Task: estimate the r²SCAN+rVV10 result for La6BiSe4 in Cmcm.
Answer: calculated SOC-corrected band gap 0.00 eV

Task: estimate the r²SCAN+U result for MgNiGe2O6 in C2/c.
Answer: elastic tensor component C46 19.5 GPa

Q: What does r2SCAN give for Mg2CuAuAs2 in Pm, no. 6?
A: The formation energy is -0.41 eV/atom.

Q: What does r2SCAN give for SrZrPt in P4/nmm, no. 129?
A: The hyperbolic spectral bandwidth Δ(ħω) is 0.00 eV and the ⟨ε_2^inter⟩ (800–2500 nm) is 12.

Q: What does r2SCAN give for Li2BeSiO4 in Pc?
A: The B/G is 1.46, the longitudinal sound velocity is 9.02 km s⁻¹, the shear wave velocity is 5.40 km s⁻¹, the mean sound velocity v_m is 5.97 km s⁻¹, the θ_D is 862 K and the minimum lattice thermal conductivity κ_min is 2.6 W/mK.

Task: estimate the r2SCAN result for Hf2ZrPtAu2Al3 in Amm2, no. 38.
Answer: density of states at the Fermi level 0.30 per eV per atom

Q: What does HSE06 give for RbAgFeCl5 in C2/c?
A: The maximum absolute site-projected moment within Fe spheres is 3.93 μB and the maximum absolute site-projected moment within Cl spheres is 0.14 μB.

Task: estimate the r²SCAN+U result for CeIn3Br6 in P21/c, no. 14.
Answer: V/N 37.0 Å3/atom

Q: What does r²SCAN + spin-orbit coupling give for C6H4O2NCl in P-1, no. 2?
A: The r2SCAN-calculated gap including spin-orbit effects is 3.16 eV.

Q: What does r²SCAN+rVV10 give for K2ScInI6 in R3, no. 146?
A: The electric field gradient V_zz at Sc is 0.09 ×10²¹ V/m², the EFG asymmetry parameter η at the Sc site is 0.00, the magnitude of the Sc quadrupole coupling constant is 0.478 MHz, the highest zero-field quadrupole resonance frequency of the Sc nuclei is 0.102 MHz, the electric field gradient V_zz at In is 0.96 ×10²¹ V/m² and the EFG asymmetry parameter η at the In site is 0.00.

Task: estimate the r2SCAN result for LaRuZn4 in Cmmm, no. 65.
Answer: calculated band-gap energy 0.00 eV

Task: estimate the r2SCAN result for La6Pd2Ga in Immm.
Answer: density of states at the Fermi level 0.92 per eV per atom